First-principles data

GGA-PBE gives a (1 0 0) slab of Cd₂SnF₆ in #139 (7.9 Å thick) an average nearest-neighbor distance of 2.283 angstrom, a slab thickness between the outermost nuclei of 5.909 angstrom and a minimum distance between any two atoms of 2.239 angstrom.
LDA gives a sheet of GeP in C2/m (2 layers) an ionization energy of 5.09 eV.
r²SCAN predicts that a (1 0 0) slab of Ga₂NP in #31 (7.0 Å thick) has an ionization energy of 5.84 eV.
When HfO2 (phase not stated) is measured, the electron affinity is 2.5 eV. HSE06@PBE gives a (0 0 1) slab of monoclinic HfO₂ (7.8 Å thick) a conduction band minimum below the vacuum level of 2.36 eV.
r²SCAN predicts that a sulfur-on-arsenic substitution in chalcopyrite MgSiAs₂ (1 in every 16 substituted) has an a-axis lattice constant of 5.877 angstrom, a lattice parameter c of 10.78 angstrom, a mean dopant–neighbour distance over the 4 closest atoms of 2.477 angstrom and a relative change in mean atomic volume of -0.437 %.
LDA predicts that a manganese-on-copper substitution (site 2 of 2) in CdCu₂SiSe₄ in #82 (12.5% Mn doping) (remark: doubtful: the moment doesn't fit the electron count, so bands are partly filled on this k-mesh) has a net spin magnetization integrated over the cell of 4.155 μB and a largest local spin magnetic moment μ_spin of 3.840 μB.
PBE+D3(BJ) predicts that ordered HfSe₀.₅S₁.₅ in #8 has a cell volume per atom of 22.3 Å³/atom.
As measured, GaP (F-43m) has a band gap of 2.3 eV (zincblende, 300 K). PW91 gives zinc blende GaP a calculated E_gap of 1.54 eV.